First-principles data

Q: What does DFT-PBEsol give for a perovskite (CaTiO$_3$)_8 cell with Mg occupying 1 and Ta occupying 2 of the Ti positions (zero-stress geometry in P1, lowest-energy atomic arrangement found, axes chosen so that a$_{pc}$ ≤ b$_{pc}$ ≤ c$_{pc}$) (remark: the same calculation in r2SCAN+rVV10 missed its lab check; the cell is polar, so this may be a frozen ferroelectric's response)?
A: The soft phonon frequency for polarization along a is 74 cm^-1, the soft TO mode frequency for E ∥ b is 74 cm^-1, the soft-mode frequency ω$_s$ in the c direction is 116 cm^-1, the fraction of the a-axis ionic permittivity due to the soft mode is 0.22, the proportion of the ionic dielectric response along b arising from the soft phonon is 0.38 and the relative contribution of the soft mode to the lattice dielectric constant along c is 0.12.

Q: What does DFT (LDA) give for a SrTiO$_3$-based perovskite alloy with 1 La on the Sr sublattice and 1 Al on the Ti sublattice per 8 formula units (one quasirandom arrangement, vanishing stress tensor, sp. gr. P1, pseudocubic directions labeled so that a ≤ b ≤ c) (remark: the same calculation in r2SCAN+rVV10 missed its lab check; the cell is polar, so this may be a frozen ferroelectric's response; omits the quantum motion that keeps real SrTiO3 non-polar)?
A: The soft phonon frequency for polarization along a is 74 cm^-1, the soft TO mode frequency for E ∥ b is 74 cm^-1, the soft-mode frequency ω$_s$ in the c direction is 74 cm^-1, the fraction of the a-axis ionic permittivity due to the soft mode is 0.16, the proportion of the ionic dielectric response along b arising from the soft phonon is 0.33 and the relative contribution of the soft mode to the lattice dielectric constant along c is 0.61.

Task: estimate the r2SCAN+rVV10 result for Sn-doped rutile TiO$_2$ (1 Sn replacing Ti in 8 formula units) (epitaxial (110) film fully strained on a RuO$_2$ substrate, C2/m phase, parent rutile axes a ≤ b) (remark: this method missed its lab check; functionals disagree on whether it's polar; r2SCAN+rVV10 missed a lab check of how strain shifts anatase's soft mode; undoped rutile TiO2 comes out much too soft).
Answer: soft phonon frequency for polarization along a 23 cm^-1, soft TO mode frequency for E ∥ b 23 cm^-1, soft-mode frequency ω$_s$ in the c direction 23 cm^-1, fraction of the a-axis ionic permittivity due to the soft mode 0.57, proportion of the ionic dielectric response along b arising from the soft phonon 0.57 and relative contribution of the soft mode to the lattice dielectric constant along c 0.62

Task: estimate the DFT-PBEsol result for Ge-doped rutile TiO$_2$ (2 Ge replacing Ti in 8 formula units) (one special quasirandom structure, relaxed to zero stress, P1, a ≤ b in the ideal rutile setting) (remark: the same calculation in r2SCAN+rVV10 missed its lab check; functionals disagree on whether it's polar; the cell is polar, so this may be a frozen ferroelectric's response; undoped rutile TiO2 comes out much too soft).
Answer: soft phonon frequency for polarization along a 43 cm^-1, soft TO mode frequency for E ∥ b 53 cm^-1, soft-mode frequency ω$_s$ in the c direction 235 cm^-1, fraction of the a-axis ionic permittivity due to the soft mode 0.18, proportion of the ionic dielectric response along b arising from the soft phonon 0.35 and relative contribution of the soft mode to the lattice dielectric constant along c 0.32